Simulation summary

Crystal & Space group & Case & Theory & Remark & Result \\
\hline
tetragonal Zr₄CN₂ & I4̄m2, no. 119 & - & r2SCAN+D3(BJ)-ATM+SOC & - & volume 14.1 Å³ per atom \\
tetragonal NiPt₂Ru₃ & P4/mmm, no. 123 & +0.75% biaxial strain in the (100) plane & MACE-MPA-0 (machine-learned potential) & - & energy relative to the unstrained cell 2.348 meV/atom; mean in-plane stress, positive in tension 3.547 GPa \\
orthorhombic Sn₂Cd₂SSe₂Te & Pmm2, no. 25 & on the lattice of Sn2Pb2SSe2Te & r2SCAN & - & density of states within about 0.2 eV of the Fermi level 0.191 states/eV per atom \\
tetragonal IrRuSrAs₂ & I4̄m2, no. 119 & - & PET-OMAD-S (machine-learned potential) & - & energy of formation -0.64 eV per atom \\
tetragonal Ni₄BC & P4/mmm, no. 123 & - & PET-OMat-S (machine-learned potential) & - & lowest optical phonon at the zone centre (negative if imaginary) 76.09 cm⁻¹ \\
monoclinic Y₆P₃TeSe₂ & C2/m, no. 12 & - & PET-MAD-S 1.6 (machine-learned potential) & - & lowest optical phonon at the zone centre (negative if imaginary) 82.01 cm⁻¹ \\
fergusonite LuNbO4 & C2/c & +2.4% uniaxial strain along [100] & DD-r2SCANH & - & calculated band gap 6.18 eV \\
monoclinic HfBaSb₂O₈ & C2/m, no. 12 & - & HSE06 & - & calculated smallest direct gap 4.410 eV \\
monoclinic CdAg₂SiSSe₃ & Cm, no. 8 & - & r2SCAN & without LO-TO splitting & top optical phonon 471 cm⁻¹ \\
tetragonal CuLi₅O₂Te & P4/mmm, no. 123 & - & HSE06 & - & calculated smallest direct gap 2.283 eV \\
trigonal ordered Cd₀.₁₂₅Zn₀.₈₇₅Te & P3m1, no. 156 & - & r2SCAN0 & - & calculated band gap 2.90 eV \\
tetragonal Cs₄FrHBr₄ & I4/m, no. 87 & -1.5% uniaxial strain along [100] & HSE06 & - & calculated band gap 3.82 eV \\
MgNbCuNi & F-43m & on the lattice of MgNbIrNi & LDA & - & density of states within about 0.2 eV of the Fermi level 0.461 states/eV per atom; mean Fermi velocity 2.744 10⁵ m/s; largest spin moment on one atom 0.000 μB \\
hexagonal Zn₂Sc & P6̄2m, no. 189 & - & r2SCAN & - & lattice constant a 7.047 Å; lattice constant c 3.552 Å; density 5.729 g/cm³; mean distance to the nearest neighbour 2.654 Å \\
trigonal Al₃P₂As & P3m1, no. 156 & at 2 GPa & PBEsol & without LO-TO splitting & top optical phonon 447 cm⁻¹ \\
Nb2GaAl3 & R-3m & - & WC & - & calculated band gap 0.00 eV \\